Computed values

[HSE06] one F atom replacing one O atom in a-InGaZnO4 at a reduced density of 4.75 g/cm³, oxygen position formerly bound to two gallium atoms at 1.84 and 2.02 Å, indium at 2.25 Å and zinc at 2.35 Å (remark: a learned potential made the glass; not checked against measurements; one site in one model): reaction energy of filling the O vacancy (negative if favourable) (from ½F2, charge 0 when empty and +1 when filled, Fermi level at the conduction band minimum) = -4.67 eV